Computed values

With r2SCAN+rVV10, we obtain for LiBe2GaSe4 (I-4) an enthalpy of formation of -0.96 eV atom⁻¹.

Calculations on Te8S (C2) with r²SCAN yield a modulus of rigidity of 10 GPa and a modulus of elasticity of 25 GPa.

Calculations on a Ga4SnSb3(101) slab (I-42m) with r²SCAN yield a work function Φ of 4.37 eV.

Calculations on LaGeSbO6 (P312) (temperature: 300) with r²SCAN yield a κL along c at room temperature (r2SCAN-BTE) of 7.15 W m⁻¹ K⁻¹ and a lattice thermal conductivity enhancement on isotopic purification at room temperature (r2SCAN) of 0.7 %.

With derived from displacements and Berry phases for the dielectric response (r2SCAN+U), we obtain for FeNbO4 (C2/m) a lowest polar transverse optical phonon frequency ωTO of 159 cm^-1.

With r2SCAN+U+rVV10, we obtain for K2Co2O5 (Cmce) a crystal density of 2.78 g cm⁻³ and an E_hull (compound itself excluded from the hull) of 178 meV/atom.

Calculations on the (201) surface of HfTaCo (P4/mbm) (no spin) with r²SCAN yield a surface energy of 2.45 J/m^2.

With r²SCAN, we obtain for SmTaO4 (P2/c) (remark: 4f moments left out) a net magnetization of 0.00 Bohr magnetons per atom.

Calculations on BiCuO2 (P2_1/m) with r2SCAN+rVV10 yield a crystal density of 8.03 g cm⁻³, an E_hull (compound itself excluded from the hull) of 62 meV/atom and a cohesive energy of 4.07 eV atom⁻¹.

Calculations on 3R-MoSe2 (carriers: electrons) with a model fitted to full electron-phonon transport (PBEsol, on bands fitted to HSE06's, with spin-orbit coupling) (remark: not converged) yield a peak directionally averaged thermoelectric power factor for electrons, predicted by a model fit to full matrix elements of 33 μW/(cm K²).

With r²SCAN, we obtain for LiCa3Al6O12 (R3m) a mean linear thermal expansion coefficient at room temperature within the full quasi-harmonic approximation (r2SCAN) of 3.9 ×10⁻⁶ K⁻¹ and a proportion of the positive part of the thermal expansion coefficient α at room temperature cancelled by phonons with Grüneisen parameter γ < 0, from the r2SCAN functional of 29 %.

With r²SCAN, we obtain for YSc6Se8 (P6_3mc) a volume of 22.2 Å³ per atom.

With r²SCAN, we obtain for a CaGeSeO6(10-11) slab (P-6c2) a surface energy of 1.10 J/m^2.

With r²SCAN, we obtain for YNi2Si2 (I4/mmm) (spin-orbit: if heavy) a r2SCAN square-wire resistivity ρ (w = 8 nm, T = 300 K, any SOC correction included) of 19.4 uOhm cm.

With r2SCAN+U, we obtain for Ca4MgO5 (C2/m) (non-spin-polarized) a volume of 12.9 Å³ per atom.

With r2SCAN with the coupling to phonons, we obtain for Pd6PH3 (P4mm) (spin-orbit: if heavy) a r2SCAN electronic specific heat coefficient γ, including any spin-orbit correction of 9.58 mJ/(mol K²).

Calculations on SrGdTiVO6 (P2_1) with r²SCAN yield a volume of 11.6 Å³ per atom.

With HSE06+D3, we obtain for MgAs2Cl2 (R-3m) a volume of 22.9 Å³ per atom.

With r²SCAN, we obtain for Zr8N9 (P-31m) (spin-orbit: if heavy) an ω_log (r2SCAN, with any SOC correction) of 33.4 meV, a clean-limit London penetration depth (r2SCAN, with any spin-orbit correction) of 58 nm, a ξ_clean (r²SCAN, incl. spin-orbit coupling correction, if any) of 80 nm, a relative width of the superconducting gap distribution on the Fermi surface in r2SCAN, with any spin-orbit coupling correction of 31 % and a λ⟨ω²⟩ (r2SCAN, with any SOC correction) of 1102 meV².

With HSEsol, we obtain for ZnAl3As3S (Pmn2_1) a volume of 21.7 Å³ per atom.

With r²SCAN, we obtain for YTa3N6 (P2_1/m) a crystal density of 10.47 g cm⁻³, an E_hull (compound itself excluded from the hull) of 58 meV/atom and a cohesive energy of 7.05 eV atom⁻¹.

With r²SCAN, we obtain for Hg3V2O6 (P-1) an incompressibility of 46 GPa.

Calculations on a PdF2-type CoF2(201) slab with r²SCAN yield a surface energy of 0.71 J/m^2.

Calculations on AlHfMo3O8 (P6_3mc) with r2SCAN+U yield an enthalpy of formation of -2.58 eV atom⁻¹.